Formula & Symmetry & Case & Theory & Result \\
\hline
ordered Zr0.25Ti0.75Si2 & No. 38 & As at the Si position (As_{Si}) (next to 2 Si, 4 Ti and 2 Zr), 1 in 24 & DFT-PBEsol & D(E) averaged from about 0.4 eV below to about 0.4 eV above E_F 0.327 states/eV per atom \\
(110)-oriented RuNiSi2 surface & No. 123 & 8.2 Å film & DFT-PBEsol & work function φ 4.8 eV \\